First-principles data

According to HSEsol, the (1 1 0) surface plane of herzenbergite (SnS) (7.6 Å film) has an electron affinity of 4.07 eV. As measured, SnS (Pnma) has an electron affinity of 3.65 eV (single crystal, 300 K, XPS and IPES).
At the r2SCAN level, the InCl(1 0 0) surface (Cmcm) (4.3 Å film) shows a surface energy of 0.12 J/m².